Calculated properties

| crystal | space group | system | functional | remark | result |
|---|---|---|---|---|---|
| Pt2NiCd | C2/m | - | r²SCAN | - | density of states within about 0.2 eV of the Fermi level 0.951 states/eV per atom; mean Fermi velocity 3.425 10⁵ m/s |
| MoSi2-type Cr2Al(100) surface | - | film 7.3 angstroms in thickness | LDA | doubtful | density of states within about 0.2 eV of the Fermi level 1.174 states/eV per atom |
| TaAsP | - | (100) film, about 12 Å thick (on the ordered crystal's own axes), with Bi for the outermost As | r²SCAN | doubtful: the average over energy may be far from the value at the Fermi level itself, and can even change the other way | density of states within about 0.2 eV of the Fermi level 0.286 states/eV per atom |
| Cr2In(110) surface | I4/mmm | film 10.6 angstroms in thickness | r²SCAN+rVV10 | - | density of states within about 0.2 eV of the Fermi level 0.862 states/eV per atom |
| SnSi2(110) surface | I4_1/amd | film 7.0 angstroms in thickness | LDA | - | density of states within about 0.2 eV of the Fermi level 0.414 states/eV per atom |
| WMoGeSi3 | Amm2 | (010) surface, 6.8 Å film | RPBE | - | density of states within about 0.2 eV of the Fermi level 0.638 states/eV per atom |
| TiSnS4 | C2/m | freestanding sheet, 1 ML | optB86b-vdW | - | density of states within about 0.2 eV of the Fermi level 0.129 states/eV per atom |
| rock-salt InP | Fm-3m | (110) surface, 7.7 Å film | PBEsol | - | density of states within about 0.2 eV of the Fermi level 0.335 states/eV per atom |